Simulation summary

PET-MAD-S 1.6 (machine-learned potential) run on Ga2Al4N3P3 in P3m1, no. 156, substitutional Sn on the P site (next to 4 Ga), 1/12 substitution finished: substitution energy = 2.7 eV